Computed values

compound	space group	method	bulk modulus B [GPa]
Sr2TeI2	R-3m, rhombohedral	optB88-vdW	17
Al2InYN4	I-4, tetragonal	r2SCAN	161
Ag2CuPS4	I-4	PBEsol	76
AgPtMg2	P4/mmm, tetragonal	PBEsol	101